Computed values

PBEsol+DMFT predicts that hexagonal Ti2TaZn6 (space group P6/mmm) has a largest paramagnetic-state d-shell local moment at long times of 0.408 μB, a maximum short-time (τ = 0) d-shell moment of 1.784 μB and an effective mass enhancement of 1.284.
r2SCAN+SOC predicts that a neutral La vacancy defect (site 2 of 2) in trigonal La3Rh9P2 (space group P-3m1) (28-atom cell, from the pure elements) (remark: doubtful: it includes the strain energy of another functional's geometry) has a formation energy E_f of 6.03 eV.
GGA-PBEsol predicts that a neutral Rh vacancy defect in a sheet of BiRhBr6 (32-atom cell) has an E_vac − E_CBM of 6.51 eV.
r²SCAN predicts that the orthorhombic V5Ge (100) surface (space group Cmmm) (6.2 Å film) has an E_vac − E_F of 4.90 eV.
r²SCAN predicts that a neutral Pd vacancy defect in tetragonal Y2IrPdC (space group P4/mmm) (40-atom cell, from the pure elements) has a formation energy E_f of 1.46 eV.
AM05 gives rhombohedral PdAu2 (space group R-3m) a density of states N(E) averaged over approximately E_F ± 0.2 eV of 0.439 states/eV per atom.
HSE gives the orthorhombic YIrGe (110) surface (space group Pnma) (5.4 Å film) an E_vac − E_F of 3.54 eV.
r²SCAN gives cubic Rb2RuI6 (space group Fm-3m) an a-axis length of 11.31 angstrom, a density of 4.742 g/cm^3, an average nearest-neighbour interatomic distance of 2.996 angstrom and a shortest nearest-neighbor distance of 2.709 angstrom.
r²SCAN predicts that tetragonal AgZn2Ga (space group P4/mmm) has a heat of formation of 0.03 eV per atom.
LDA gives the (010) surface of VMo3 (space group Immm) (10.9 Å film) a density of states N(E) averaged over approximately E_F ± 0.2 eV of 0.819 states/eV per atom.
LDA gives a neutral Cu vacancy defect (4-fold site) in orthorhombic CaCuO2 (space group Cmmm) (32-atom cell, from the pure elements) (remark: doubtful: it includes the strain energy of another functional's geometry) a formation energy E_f of 0.25 eV.
HSE gives MgLa2Al (space group P4/mmm) (remark: doubtful: it includes the strain energy of another functional's geometry) a heat of formation of -0.31 eV per atom.
r²SCAN predicts that a Bi atom occupying a Mn lattice site in cubic MnCo2Al (space group Fm-3m) (1 in 8) has an a-axis length of 5.731 angstrom, a mean dopant–neighbour distance over the 8 closest atoms of 2.544 angstrom and a relative variation of the volume per atom of 3.777 %.
GGA-PBEsol predicts that the tetragonal AuAl8 (001) surface (space group I4/mmm) (4.0 Å film) has a surface energy γ of 1.07 J/m².
SevenNet-l3i5 (machine-learned potential) predicts that a neutral F interstitial in orthorhombic In2AlN2As (space group Imm2) (30-atom cell, from the pure elements) has a formation energy E_f of -2.89 eV.
optB88-vdW gives the tetragonal Nb8Au (100) surface (space group I4/mmm) (4.8 Å film) an E_vac − E_F of 3.88 eV.